DFT results

## Ca on Ga's site with added H near the interface of Al2O3 on GaN(0001), 3.3 Å into the GaN from interface 1, the Ga face, (0001), of GaN against Al2O3
HISS results
remark: one site in one model; shallow levels aren't counted; its depth differs with its charge
stable charge with the Fermi level at the VBM of GaN: 2 e
stable charge with the Fermi level at the CBM of GaN: 0.00 e

## V_N–F pair near the Si3N4/GaN heterointerface on the polar faces, 3.9 Å deep in GaN, interface 1, Ga-face (0001) GaN/Si3N4
TASK results
remark: one site in one model; shallow levels aren't counted
stable charge with the Fermi level at the VBM of GaN: 2 e
stable charge with the Fermi level at the CBM of GaN: 0.00 e